Calculated properties

We ran DFT-r2SCAN on OsAl3 in P63/mmc and found that its bulk modulus B is 165 GPa.
When In4As3Se in I-42m is calculated with r2SCAN+rVV10, the bulk modulus B is 50 GPa.
We ran DFT-r2SCAN on SrPd4Si2 in P42/mnm and found that its bulk modulus B is 132 GPa.
When FeB-type HfB in Pnma is calculated with DFT-r2SCAN, the bulk modulus B is 204 GPa.
When Pd5TlAs in P4/mmm is calculated with DFT-r2SCAN, the bulk modulus B is 152 GPa.
We ran DFT-r2SCAN on KSrNb2O6F in Ima2 and found that its bulk modulus B is 111 GPa.
We ran r2SCAN+rVV10 on MoTeSe in P-3m1 and found that its bulk modulus B is 42 GPa.
We ran r2SCAN+rVV10 on AgZn5 in P-62m and found that its bulk modulus B is 107 GPa.